Formula, Symmetry, Method, Remark, Result
BaCoO2, "Cmmm, orthorhombic", r²SCAN+U, -, largest atomic moment 2.46 μB; magnetisation 0.00 T; lead of parallel spins over the best other order -114 meV per magnetic atom
AlTi15O32, I-4m2, r²SCAN, the magnetic order is undecided, largest atomic moment 0.16 μB; magnetisation 0.02 T
TiNbC, "P3m1, trigonal", r²SCAN, the magnetic order is undecided, largest atomic moment 0.19 μB; magnetisation 0.19 T; size of the spin polarisation at Fermi level 43 %
CuMg2O3, "P4/nmm, tetragonal", r²SCAN+U+rVV10, -, largest atomic moment 0.66 μB; magnetisation 0.00 T; lead of parallel spins over the best other order -100 meV per magnetic atom
Nb2F5, "Im-3m, cubic", r²SCAN, -, largest atomic moment 0.06 μB
GeIr2O6, P-421m, r²SCAN, -, largest atomic moment 0.31 μB; magnetisation 0.00 T; size of the spin polarisation at Fermi level 0.00 %; lead of parallel spins over the best other order -13 meV per magnetic atom
Al2VO4, "Imma, orthorhombic", r²SCAN+U, -, largest atomic moment 2.11 μB; magnetisation 0.00 T; lead of parallel spins over the best other order -271 meV per magnetic atom
CsCuUTeSe2, "Cmcm, orthorhombic", r²SCAN+rVV10, -, largest atomic moment 2.05 μB; magnetisation 0.00 T; lead of parallel spins over the best other order -3 meV per magnetic atom
Fe4CoAs2Se2, Cm, r²SCAN, -, largest atomic moment 3.07 μB; magnetisation 1.04 T; size of the spin polarisation at Fermi level 57 %; lead of parallel spins over the best other order 14 meV per magnetic atom
Cr4AlB5, "Cmcm, orthorhombic", r²SCAN, the magnetic order is undecided, largest atomic moment 1.60 μB; magnetisation 0.00 T; size of the spin polarisation at Fermi level 0.00 %; lead of parallel spins over the best other order -4 meV per magnetic atom
Co9Ga8Sb2, I4/mmm, r²SCAN, the magnetic order is undecided, largest atomic moment 0.97 μB; magnetisation 0.05 T; size of the spin polarisation at Fermi level 13 %; lead of parallel spins over the best other order -34 meV per magnetic atom
Cu21Mn3Si3O12(PO4)5, "P3, trigonal", r²SCAN, -, largest atomic moment 3.98 μB; magnetisation 0.00 T; lead of parallel spins over the best other order -2 meV per magnetic atom